First-principles data

At the DFT (PBEsol) level, the point defect O_C (site 1 of 2) in CN2Nb2V (space group #6) (substitution level 1/4) shows a substitution energy of -4.1 eV.
At the r2SCAN-L level, Ga2GePd8 (space group #71) (remark: doubtful: it includes the strain energy of another functional's geometry) shows an energy of formation of -0.4 eV per atom.
At the DFT (PBEsol) level, SrCaAuO2Cl (space group P2/m) shows a static permittivity of 9.
According to HSE06 hybrid DFT, the (101) facet of Ge3Nb4W (space group #140) (d_slab = 11.4 Å) has a calculated band gap of 0.0 eV.
At the HSE06 hybrid DFT level, the (110) facet of GaMnNiRu (space group #216) (d_slab = 8.3 Å) shows a calculated band gap of 0.0 eV.
According to PBE0-1/3, Ge substituting for Fe in LiFeSi2O6 (space group C2/c) (1 in 4) (remark: not the ground state; doubtful) has a calculated widest gap near the Fermi level of 3.331 eV.
According to DFT (PBEsol), the point defect Pb_In in ordered In0.5Al0.5As0.25Sb0.75 (space group #5) (substitution level 1/8) has a calculated gap between filled and empty levels of 0.000 eV.
At the HSEsol+SOC level, the (100) surface of Ta2PtPd4 (space group C2/m) (8.9 Å film) shows a calculated band gap of 0.0 eV.
According to r2SCAN+rVV10, the (110) facet of Al5Co2IrNi2 (space group #99) (d_slab = 4.1 Å) has a net moment of 0.3 μB per atom.
According to DFT (PBEsol), the (010) facet of O4WY (space group #15) (d_slab = 10.9 Å) has a work function of 3.5 eV.
At the r2SCAN meta-GGA level, Ca2InLaSSe3 (space group #6) shows a volume of 28 Å³ per atom.
According to OFR2, Ag3AlLa (space group #107) has a density of states within about 0.2 eV of the Fermi level of 0.774 states/eV per atom.
According to r2SCAN meta-GGA, the point defect Si_Ge in Ge3Ir2Ti3 (space group #189) (substitution level 1/9) has a lattice constant a of 7.066 Å, a lattice constant c of 2.917 Å, a mean distance from the doped site to its 10 nearest neighbours of 2.727 Å and a change in volume per atom of -0.392 %.
According to r2SCAN meta-GGA, Ti5C4N (space group Immm) has a volume of 10 Å³ per atom.
At the r2SCAN+SOC level, BaGaPt (space group #129) shows a density of states within about 0.2 eV of the Fermi level of 0.600 states/eV per atom.
At the r2SCAN meta-GGA level, the (100) surface of LaRuIrP2 (space group P4/nmm) (6.3 Å film) shows a density of states within about 0.2 eV of the Fermi level of 0.730 states/eV per atom.